First-principles data

At the DD-PBE0 on HSE06 geometries level, Ga on the N site in gallium mononitride (charge +1, spin 3/2, about C3v symmetry, nucleus: Ga with 3 N at 1.92 Å and 1 Ga at 2.33 Å, 2.33 Å from the atom with the most spin, mean of 3 alike) shows a C$_{Q}$(⁶⁹Ga) of 32.2 MHz and a ∫(ρ↑ − ρ↓) dV over the atom's Voronoi cell of 0.207 electrons.